Calculated properties

HgAu2SnSe4 (I222, no. 23) | r2SCAN+rVV10 | average volume per atom 26.5 Å³ per atom
CdGaCl4 (P-1, no. 2) | rev-vdW-DF2 | average volume per atom 27.0 Å³ per atom